[HSE06 hybrid DFT] α-alumina (R-3c), complex of F at the O position and Hf at the Al position (FO–HfAl), charge -1, spin 1/2, about C1 symmetry, nucleus: Al with 5 O at 1.81 to 2.05 Å, 2.68 Å from the atom with the most spin (remark: the isotropic part lacks core polarization): ²⁷Al Fermi contact coupling A_iso = 225 MHz, b(²⁷Al) = (A_∥ − A_iso)/2 = 14.2 MHz
[HSE06 hybrid DFT] aluminum nitride, complex of Hf at the Al position and H in an interstitial position (Hf_Al–H_i), charge -1, spin 1/2, about C1 symmetry, nucleus: Al with 4 N at 1.87 to 1.90 Å, 5.25 Å from the atom with the most spin (remark: rough, as it's sensitive to the k-mesh; the isotropic part lacks core polarization): ²⁷Al Fermi contact coupling A_iso = 31.8 MHz, b(²⁷Al) = (A_∥ − A_iso)/2 = 1.19 MHz